InGaZnO₄ in a low-density amorphous state at 4.75 g/cm³, O atom (bonded to 1 In and 2 Zn; 2.65 Å from the defect) at an O vacancy holding two H (charge +2; as one H on metal and a hydroxyl; the missing O was bonded to 2 In and 1 Zn; nearest metals In at 2.0 Å, Zn at 2.5 Å, Zn at 2.8 Å, Zn at 3.7 Å and Ga at 4.0 Å) by DFT-r2SCAN (remark: such values missed their lab check; a learned potential made the glass; includes a lasting rearrangement of the glass) => ¹⁷O quadrupole coupling C_Q (eQV_zz/h) 5.17 MHz, quadrupole asymmetry parameter η 0.36